First-principles data

## C6H6N2O2Te [P-1]
MACE-MPA-0+D3(BJ) (machine-learned potential) results
Voigt–Reuss–Hill shear modulus: 7.18 GPa
Young's modulus (Voigt–Reuss–Hill average): 18.91 GPa
Poisson's ratio (Voigt–Reuss–Hill average): 0.316

## In5Ga2SbN8 [P3m1], on the lattice of In5Ga2AlN8
r2SCAN results
DOS within ~0.4 eV of EF: 0.118 states/eV per atom

## CrBr2 (chromium(II) bromide) [C2/m]
r²SCAN+rVV10 results
Voigt–Reuss–Hill shear modulus: 10.67 GPa
Young's modulus (Voigt–Reuss–Hill average): 27.20 GPa
highest spin moment of any atom: 3.681 μ_B
Poisson's ratio (Voigt–Reuss–Hill average): 0.275

## GeHgLi2S3Se [P1], P1 ordering, 50% unlike pairs
AM05 results
theoretical bandgap: 1.48 eV

## Ag2C2N2OS [Pm]
r²SCAN+D3(BJ) results
conduction-band effective mass: 0.68 m_e

## LaO12Sc2Y5 [P1], external pressure of 9 GPa
PBEsol results
threshold energy for strong absorption (10 per micrometer): 4.938 eV
R(589 nm): 13.57 %
RI at 589 nm: 2.167
extinction coefficient k at 589 nm: 0.000
RI at 193 nm: 2.642
extinction coefficient k at 193 nm: 1.103

## BaZn2As2 [P-3m1]
r²SCAN-L results
median of the optical transition energies: 3.310 eV

## Ca2LaInS4 [Imma], Imma order with 46% unlike pairs
HSE06 results
remark: doubtful: it includes the strain energy of another functional's geometry
ΔE relative to the P2/m configuration: 0.369 meV/atom

## Hg2S2Te3Zn3 [R3m], +3% axial strain in the [1-100] direction
Stillinger-Weber (force field) results
strain energy: 4.445 meV/atom
applied uniaxial stress (σ > 0 for tension): 1.756 GPa

## Au2Bi2SbSn [Cm], external pressure of 4 GPa
PBEsol results
remark: doubtful: the k-mesh, or the interpolation on it, may be too coarse
DOS within ~0.2 eV of EF: 0.343 states/eV per atom

## Ga6Al2Se5S3 [P3m1]
SOGGA results
remark: doubtful: it includes the strain energy of another functional's geometry
E_form: -0.59 eV/atom

## S7SeSn3Ti [R3m]
PET-MAD-S 1.6 (machine-learned potential) results
Voigt–Reuss–Hill shear modulus: 27.40 GPa
Young's modulus (Voigt–Reuss–Hill average): 68.66 GPa
second-order elastic constant C11: 83.31 GPa
second-order elastic constant C12: 28.05 GPa
second-order elastic constant C13: 24.18 GPa
second-order elastic constant C33: 97.95 GPa